HfAu2In (P4/mmm) by PBEsol → basal-plane ρλ 8.397 10⁻¹⁶ Ω m², out-of-plane (c-axis) ρλ product 14.14 10⁻¹⁶ Ω m²
AlAu₂CaGa (I-4m2) by PBEsol → basal-plane ρλ 9.046 10⁻¹⁶ Ω m², out-of-plane (c-axis) ρλ product 13.21 10⁻¹⁶ Ω m², Poisson's ratio (Voigt–Reuss–Hill average) 0.408
CaLa2Cu (P4/mmm) by PBEsol → basal-plane ρλ 15.38 10⁻¹⁶ Ω m², out-of-plane (c-axis) ρλ product 25.64 10⁻¹⁶ Ω m², Poisson's ratio (Voigt–Reuss–Hill average) 0.295, longitudinal acoustic velocity (polycrystalline average) 3.146 km/s, shear sound speed (polycrystalline) 1.698 km/s, Debye temperature from elastic constants 179.7 K
Au (Fm-3m), -0.75% uniaxial strain along [111] by LDA → basal-plane ρλ 8.451 10⁻¹⁶ Ω m², out-of-plane (c-axis) ρλ product 8.516 10⁻¹⁶ Ω m²
Au₂CSc₂ (R-3m) by PBEsol → basal-plane ρλ 24.00 10⁻¹⁶ Ω m², out-of-plane (c-axis) ρλ product 29.98 10⁻¹⁶ Ω m², Poisson's ratio (Voigt–Reuss–Hill average) 0.343, longitudinal acoustic velocity (polycrystalline average) 4.207 km/s, shear sound speed (polycrystalline) 2.057 km/s, Debye temperature from elastic constants 269.8 K
AuCaCuSi₂ (I-4m2) by PBEsol → basal-plane ρλ 15.45 10⁻¹⁶ Ω m², out-of-plane (c-axis) ρλ product 12.08 10⁻¹⁶ Ω m², Poisson's ratio (Voigt–Reuss–Hill average) 0.290, longitudinal acoustic velocity (polycrystalline average) 5.013 km/s, shear sound speed (polycrystalline) 2.727 km/s, Debye temperature from elastic constants 351.4 K
GeZn₂Zr (P4/mmm) by r2SCAN → basal-plane ρλ 12.73 10⁻¹⁶ Ω m², out-of-plane (c-axis) ρλ product 14.44 10⁻¹⁶ Ω m²
PdSeTe (P3m1) by PBEsol → basal-plane ρλ 12.23 10⁻¹⁶ Ω m², out-of-plane (c-axis) ρλ product 16.19 10⁻¹⁶ Ω m²